Computed values

## perovskite SrTiO₃:Zr (1 Zr_Ti per 4 f.u.), (001) film clamped to the lattice of SrMoO3, space group P1
PBEsol results
remark: not checked against measurements; for one orientation of the dopants
lowest zone-center optical phonon frequency of the 20-atom cell without LO-TO splitting: 37 cm-1
frequency of the highest zone-center optical mode (20 atoms per cell, no LO/TO splitting): 812 cm-1

## perovskite compound LaAlO₃, (001) film at -3% biaxial strain, space group I4/mcm
PBEsol results
remark: not checked against measurements
lowest zone-center optical phonon frequency of the 20-atom cell without LO-TO splitting: 94 cm-1
frequency of the highest zone-center optical mode (20 atoms per cell, no LO/TO splitting): 796 cm-1

## rutile TiO₂/GeO₂ (001) superlattice, 7 and 1 cation planes in turn, stress-free, space group C2/m
PBEsol results
remark: not checked against measurements
lowest zone-center optical phonon frequency of the 24-atom cell without LO-TO splitting: 56 cm-1
frequency of the highest zone-center optical mode (24 atoms per cell, no LO/TO splitting): 798 cm-1

## rutile cell of 8 TiO₂ formula units in which 1 Mg and 1 W occupy Ti sites, lowest arrangement found, stress-free, space group P1
PBEsol results
remark: not checked against measurements
lowest zone-center optical phonon frequency of the 24-atom cell without LO-TO splitting: 55 cm-1
frequency of the highest zone-center optical mode (24 atoms per cell, no LO/TO splitting): 874 cm-1